DFT results

GGA-PBEsol predicts that Cd substituting for Au in NiAu4Cu2 (I4/mmm) (6.25% Cd) has a DOS within ~0.4 eV of EF of 0.465 states/eV per atom.
HSE gives a Na atom occupying a Ca lattice site (Na_Ca) in Ca2PtAu (Fm-3m, no. 225) (1 of 16 replaced) a DOS within ~0.4 eV of EF of 0.337 states/eV per atom.
r²SCAN gives the (11-20) surface of YCuP (P-6m2, no. 187) (9.7 Å thick film) a DOS within ~0.2 eV of EF of 0.563 states/eV per atom.
MS-PBEl predicts that WReS4 (Cm, no. 8) has a DOS within ~0.2 eV of EF of 0.459 states/eV per atom.
GGA-PBEsol gives Ga4B3P7 (Cm, no. 8) a calculated largest eigenvalue gap in the neighborhood of the Fermi level of 0.477 eV and a calculated E_gap (HOMO-LUMO) of 0.477 eV.
GGA-PBEsol predicts that Al3AsSb2 (P63mc, no. 186) (remark: doubtful: the gap is so narrow that the bands may be inverted) has a direction-averaged hole mass mh (harmonic mean) of 0.210 m₀.
optB88-vdW gives the (101) surface of MgSc2Pd3 (P4/mmm) (9.3 Å film) a DOS within ~0.2 eV of EF of 0.582 states/eV per atom.
GGA-PBEsol gives neutral Al on the Co site (Al_Co) in Co2AlGe (Fm-3m, no. 225) (32-atom simulation cell) (remark: doubtful) a total spin moment ms of the cell of 8.792 μB.